Simulation summary

* ordered Hf0.5Zr0.5O2 [P-4m2, No. 115], uniaxially strained by +1% along [100]: GGA-PBE unit cell dimension c 5.243 Å, calculated density 8.086 g/cm3, average nearest-neighbor distance 2.076 Å, d_min(Zr–first shell) 2.070 Å, distance from Zr to its farthest first-shell neighbor 2.088 Å, mean ε_trans -0.343 %
* Pb1 Se1 Sn1 Te1 [P4/mmm, No. 123], uniaxially strained by +3% along [100]: GGA-PBE unit cell dimension c 6.309 Å, calculated density 6.922 g/cm3, average nearest-neighbor distance 3.155 Å, d_min(Pb–first shell) 3.155 Å, distance from Pb to its farthest first-shell neighbor 3.183 Å, mean ε_trans -0.890 %
* B11 TiCu, uniaxially strained by -1.6% along [100]: GGA-PBE unit cell dimension c 5.963 Å, calculated density 6.415 g/cm3, average nearest-neighbor distance 2.603 Å, d_min(Ti–first shell) 2.643 Å, distance from Ti to its farthest first-shell neighbor 3.182 Å, mean ε_trans 0.599 %; vs measured: unstrained TiCu (amorphous): density = 6.25 g/cm³; unstrained TiCu (γ, B11, P4/nmm): a = 3.11, c = 5.89 Å
* Ge3 Nb1 Si3 W2 [I4mm, No. 107], biaxial ε_∥ = +1%, (100) plane: r²SCAN unit cell dimension c 24.59 Å, calculated density 9.529 g/cm3, average nearest-neighbor distance 2.664 Å, d_min(W–first shell) 2.652 Å, distance from W to its farthest first-shell neighbor 2.789 Å, (100) out-of-plane strain -0.827 %
* TiFeI6 [R3]: rVV10 (remark: doubtful) unit cell dimension c 19.67 Å
* strontium titanium tin oxide (Sr2TiSnO6) [P4/m, No. 83], biaxial ε_∥ = -1.5%, (110) plane: GGA-PBE unit cell dimension c 4.013 Å, calculated density 5.700 g/cm3, average nearest-neighbor distance 2.107 Å, d_min(Ti–first shell) 1.939 Å, distance from Ti to its farthest first-shell neighbor 2.007 Å, (110) out-of-plane strain 1.010 %
* Ag-Cu-Au-Sn compound AgCu2AuSn2 [I4mm, No. 107], biaxial ε_∥ = -1%, (100) plane: GGA-PBE unit cell dimension c 12.69 Å, calculated density 9.900 g/cm3, average nearest-neighbor distance 2.706 Å, d_min(Cu–first shell) 2.658 Å, distance from Cu to its farthest first-shell neighbor 2.974 Å, (100) out-of-plane strain 1.050 %
* manganese(II) selenide [P6_3/mmc, No. 194], biaxial ε_∥ = +1.5%, (10-10) plane: GGA-PBEsol unit cell dimension c 6.139 Å, calculated density 6.162 g/cm3, average nearest-neighbor distance 2.607 Å, d_min(Se–first shell) 2.607 Å, distance from Se to its farthest first-shell neighbor 2.632 Å, (10-10) out-of-plane strain -1.074 %; vs measured: unstrained MnSe (Fm-3m): density = 5.59 g/cm³; unstrained MnSe (NiAs type, P63/mmc): a = 3.87, c = 6.3 Å (powder, 4.2 K, neutron diffraction)
* hafnium tantalum carbide (Hf4TaC5) [R-3m, No. 166], biaxial ε_∥ = +2%, (10-10) plane: GGA-PBEsol unit cell dimension c 40.41 Å, calculated density 12.91 g/cm3, average nearest-neighbor distance 2.274 Å, d_min(Hf–first shell) 2.282 Å, distance from Hf to its farthest first-shell neighbor 2.347 Å, (10-10) out-of-plane strain -0.986 %
* tetragonal Nb4N3, biaxial ε_∥ = +2%, (100) plane: GGA-PBEsol unit cell dimension c 8.757 Å, calculated density 8.137 g/cm3, average nearest-neighbor distance 2.169 Å, d_min(Nb–first shell) 2.166 Å, distance from Nb to its farthest first-shell neighbor 2.225 Å, (100) out-of-plane strain -0.693 %; vs measured: unstrained Nb4N3 (γ, I4/mmm): a = 4.386, c = 8.683 Å; unstrained NbN0.75 (alloy, γ, I4/mmm): density = 8.32 g/cm³ (pycnometric)
* As1 O8 P1 Sc2 [I-4m2, No. 119], uniaxially strained by +1% along [100]: GGA-PBE unit cell dimension c 5.988 Å, calculated density 3.886 g/cm3, average nearest-neighbor distance 1.731 Å, d_min(P–first shell) 1.559 Å, distance from P to its farthest first-shell neighbor 1.561 Å, mean ε_trans -0.173 %
* gamma titanium monoaluminide, uniaxially strained by -2% along [100]: GGA-PBEsol unit cell dimension c 4.081 Å, calculated density 3.972 g/cm3, average nearest-neighbor distance 2.740 Å, d_min(Al–first shell) 2.740 Å, distance from Al to its farthest first-shell neighbor 2.828 Å, mean ε_trans 0.545 %; vs measured: TiAl (tetragonal P4/mmm): a = 2.826, c = 4.074 Å (phase in multiphase Dy-doped Ti-Al alloy, XRD Rietveld refinement); unstrained TiAl (γ, L1_0, P4/mmm): density = 3.837 g/cm³
* Ir-Co-Al compound IrCoAl2 [P4/mmm, No. 123], uniaxially strained by +2.4% along [100]: GGA-PBEsol unit cell dimension c 5.755 Å, calculated density 10.14 g/cm3, average nearest-neighbor distance 2.508 Å, d_min(Al–first shell) 2.484 Å, distance from Al to its farthest first-shell neighbor 3.051 Å, mean ε_trans -0.691 %
* ScGaN2 [R-3m], +3% uniaxial strain along [11-20]: GGA-PBEsol unit cell dimension c 14.74 Å, calculated density 5.665 g/cm3, average nearest-neighbor distance 2.097 Å, d_min(Ga–first shell) 2.070 Å, distance from Ga to its farthest first-shell neighbor 2.212 Å, mean ε_trans -0.720 %
* ordered Hf0.2Zr0.8O2 [I4/m, No. 87], biaxial ε_∥ = +0.5%, (100) plane: GGA-PBE unit cell dimension c 5.138 Å, calculated density 6.948 g/cm3, average nearest-neighbor distance 2.212 Å, d_min(O–first shell) 2.208 Å, distance from O to its farthest first-shell neighbor 2.227 Å, (100) out-of-plane strain -0.339 %
* SnO [Pmn21]: rVV10 (remark: doubtful) unit cell dimension c 3.929 Å